DFT results

crystal & case & theory & remark & result \\
\hline
reaction Ir(EtCp)(cod)* + H* → Ir(cod)* + EtCpH* on Ir(211) & EtCpH: 1-ethylcyclopentadiene, cod: 1,5-cyclooctadiene & harmonic transition-state theory on rev-vdW-DF2 & this method missed its lab check on barriers; the saddle is only one stage's, and another may be higher; the barrier may be far too high, as the path may not begin at the reactant's lowest pose; DFT didn't follow the whole path & log10 of the backward rate constant in site⁻¹ s⁻¹ at 300 °C and unit coverages -11.4 \\
elementary step CH$_{3}$CH$_{2}$OH* → CH$_{2}$CH$_{2}$OH* + H* on I-covered Mo(110) with 5.3 preadsorbed I atoms per nm² & slab cell with a surface area of 1.12 nm² & harmonic transition-state theory on optB88-vdW//rev-vdW-DF2 & the same calculation in rev-vdW-DF2 missed its lab check on clean surfaces' barriers; the barrier may be too high, as the path starts above the reactants' lowest state & log10 of the backward rate constant in site⁻¹ s⁻¹ at 300 °C and unit coverages 4.0; base-10 logarithm of the reaction probability per incident gas molecule at 300 °C, if not blocked by the layer -8.0 \\
reaction CH3OH* → CH3* + OH* on Ru(0001) precovered with 5.9 CH3 per nm² & slab cell with a surface area of 1.02 nm² & harmonic transition-state theory on RPBE//rev-vdW-DF2 & - & log10 of the backward rate constant in site⁻¹ s⁻¹ at 300 °C and unit coverages -3.3; base-10 logarithm of the reaction probability per incident gas molecule at 300 °C, if not blocked by the layer -16.8 \\